Simulation summary

| formula | symmetry | case | theory | remark | ΔE_sub [eV] |
|---|---|---|---|---|---|
| NbPt6In | P4/mmm | Ti substituting for Nb, 1 in 4 | PBEsol | - | -0.98 |
| Ca5Hg3 | Fmmm | gallium incorporated on the mercury sublattice (9-fold site), 1 out of 12 | PET-OMat-S (machine-learned potential) | - | 0.22 |
| Ba4AgZn | P4/mmm | aluminum incorporated on the zinc sublattice, 1 out of 4 | vdW-DF2 | doubtful: it includes the strain energy of another functional's geometry | 0.20 |
| BiS2 | C2/m | Sb substituting for Bi (site 1 of 2), 1 in 12 | MS-B86bl | doubtful: it includes the strain energy of another functional's geometry | 0.21 |
| Ga4Al2N3P3 | P2 | Si substituting for P (next to 4 Ga), 1 in 6 | PBEsol | - | 1.92 |
| silica | P-1 | magnesium incorporated on the silicon sublattice (site 2 of 2), 1 out of 12 | HSE06 | doubtful: it includes the strain energy of another functional's geometry | 7.60 |
| lead(II,IV) oxide | Pbam | copper incorporated on the lead sublattice (site 2 of 2), 1 out of 12 | HSE06 | - | 1.15 |
| HfNbCoSi2 | C2/m | zinc incorporated on the silicon sublattice (next to 3 Co, 4 Hf, 1 Nb and 1 Si), 1 out of 12 | r2SCAN+SOC | doubtful: it includes the strain energy of another functional's geometry | 1.89 |
| PtAl5 | I4/mcm | iridium incorporated on the platinum sublattice, 1 out of 4 | PBEsol | - | -0.09 |
| 1T-tin diselenide | P-3m1 | palladium incorporated on the tin sublattice, 1 out of 9 | HSE06 | doubtful: it includes the strain energy of another functional's geometry | 0.17 |
| Mg3Ag3Zn2 | P-1 | palladium incorporated on the silver sublattice (8-fold site), 1 out of 12 | PBEsol | - | -1.00 |
| ordered TaWSe3.5Te0.5 | Pm | scandium incorporated on the tantalum sublattice (next to 5 Se and 1 Te), 1 out of 4 | r2SCAN+rVV10 | - | -0.47 |